Calculated properties

## Ba2Co2Zn (#166)
r²SCAN results
formation energy: 0.05 eV per atom

## BaTiNb2O8 (#164)
HSE06 results
formation energy: -2.94 eV per atom

## Al4Si (I4/m)
HSE06 results
formation energy: 0.12 eV per atom

## KLiTa2O6 (Fm-3m)
r²SCAN results
formation energy: -2.85 eV per atom

## Hf2RuSi2 (#71)
SevenNet-0 (machine-learned potential) results
formation energy: -0.85 eV per atom

## TiPtS2Se2 (P-3m1)
rVV10 results
formation energy: -0.85 eV per atom

## BaSrRu4Ge2AsP (#38)
SCAN+rVV10 results
formation energy: -0.74 eV per atom

## Cs2KMoI6 (#225)
AM05 results
formation energy: -1.01 eV per atom